DFT results

Fe$_{2}$CeBr$_{8}$ (space group C2/m, no. 12)
functional: r2SCAN+U+rVV10
occupied Br 4p band center relative to the valence band maximum: -1.90 eV

θ-Ga$_{2}$Cu
functional: r2SCAN meta-GGA
shortest Ga–Ga bond length: 2.49 Å
first-neighbor distance r(Cu–Ga): 2.57 Å

SnMgTl$_{2}$Se$_{4}$ (space group I$\bar{4}$2m, no. 121)
functional: r2SCAN+rVV10
energy spacing of the two uppermost valence bands: 0.80 eV

TiOS (space group P2$_{1}$/m, no. 11)
functional: r2SCAN+rVV10
remark: elastically unstable
D$_{calc}$: 3.23 g cm⁻³

AlCrF5 (space group Immm)
functional: r2SCAN+U
mean Bader effective charge Q$_{B}$ of Al: 2.65 e
mean Bader effective charge Q$_{B}$ of Cr: 1.65 e
mean Bader effective charge Q$_{B}$ of F: -0.86 e

Al$_{4}$Y$_{4}$O$_{11}$ (space group P1, no. 1)
functional: r2SCAN meta-GGA
C11: 349 GPa
C12: 115 GPa
C13: 137 GPa
C22: 263 GPa
C23: 122 GPa
C33: 342 GPa

Ga$_{4}$Pt$_{3}$TiLa$_{2}$ (space group P$\bar{4}$m2, no. 115)
functional: r2SCAN meta-GGA
Bader volume averaged over La sites: 21.5 Å^3
Bader volume averaged over Ti sites: 12.6 Å^3
Bader volume averaged over Pt sites: 25.8 Å^3
Bader volume averaged over Ga sites: 16.2 Å^3

BiPd$_{9}$Hf$_{2}$ (space group P4/mmm, no. 123)
functional: r2SCAN meta-GGA
Bader volume averaged over Hf sites: 12.4 Å^3
Bader volume averaged over Pd sites: 16.8 Å^3
Bader volume averaged over Bi sites: 19.3 Å^3